DFT results

crystal & symmetry & method & net moment [μB/atom] \\
\hline
ThSiO4 & P21/c & r2SCAN & 0.00 \\
hexagonal Nb$_3$AlC$_2$ & P6$_3$/mmc & r2SCAN & 0.00 \\
tetragonal Fe$_4$Co$_5$ & I4/mmm & r2SCAN & 2.30 \\
cubic pyrochlore bismuth pyrotitanate & - & r2SCAN & 0.00 \\